Calculated properties

crystal; symmetry; system; method; remark; theoretical electronic band gap [eV]; experiment
N1 Zn1 Zr2 (112̄0) surface; R3̄m; slab thickness = 9.8 Å; r2SCAN meta-GGA; -; 0.00; -
Ir2 Ni1 Ru3 (112̄0) surface; P3m1; slab thickness = 6.7 Å; HSE06 hybrid DFT; -; 0.00; -
Cd2 S1 Te1 (100) surface; Pmn2₁; slab thickness = 13.1 Å; HSEsol; -; 2.09; -
Ge4 Nb2 Ta1 Zr3; P2/m; -; MS-PBEl; -; 0.00; -
Ni1 Ru4 Si5 (100) surface; C2/m; slab thickness = 17.6 Å; DFT-LDA; -; 0.00; -
B1 Cu1 Hg2 S4 (100) surface; I4̄; slab thickness = 8.2 Å; HSE06 hybrid DFT; doubtful: a missing or small moment may come from starting with too little spin, or none; 0.00; -
Ga5PAs4; Imm2; (100) surface, 7.9 Å film; PBEsol+D3(BJ); -; 1.09; GaP0.2As0.8 (alloy, F-43m): band gap 1.67 eV (polycrystal, 1e+17 carriers per cm³, 300 K, direct, electroreflectance)
Hf2Ru; P4/mmm; (110) surface, 9.1 Å film; HSEsol; -; 0.00; -
Cd4 O2 S1 Se1; I4̄; -; r2SCANh; -; 1.04; -
Mn3 Pt1 S8; R3̄m; -; DFT-LDA; -; 0.00; -
As1 Ba4 Se2 (010) surface; Cmcm; slab thickness = 15.1 Å; HSE12s; -; 0.00; -
Br2 Cs1 I1 (112̄0) surface; R3̄m; slab thickness = 16.1 Å; HSE06 hybrid DFT; -; 2.95; -
Ba2LaNbO6; C2/m; -; HSE06 hybrid DFT; -; 4.63; -
Co10 Mo2 Rh1 Ru1 W2; Imm2; -; r2SCAN meta-GGA; -; 0.00; -
As1 Au1 C2 Ti4 (112̄0) surface; P6̄m2; slab thickness = 6.2 Å; HSE06 hybrid DFT; -; 0.00; -
Ga2 Pd1 Sr1 Zn1 (100) surface; I4̄m2; slab thickness = 8.7 Å; HSE06 hybrid DFT; -; 0.00; -
As1 Cs2 Na1; P6₃/mmc; -; DFT-LDA; doubtful: the gap is so narrow that the bands may be crossed or inverted; 0.09; -
Ca1 La2 Mg5; I4/mmm; -; HSE12; -; 0.00; -
Pb3 Se4 Sn1 (100) surface; I4/mmm; slab thickness = 15.2 Å; BEEF-vdW; -; 0.44; -
Ba6 Pd2 Zn1; -; thin (112̄0)-oriented layer, film thickness ~8 Å, plane indexed on the ordered lattice; r2SCAN meta-GGA; -; 0.00; -
NaLiO2; Cmcm; -; HSE06 hybrid DFT; -; 4.19; -
LuScS2Br2; Pmm2; sheet, 1 layer; HSE06+D3(BJ); -; 3.36; -
Pd1 Sc2 Zn6 (110) surface; C2/m; slab thickness = 9.5 Å; HSE06 hybrid DFT; -; 0.00; -
Pd1 Rh2 Ru1; P4/mmm; -; DFT (PBEsol); -; 0.00; -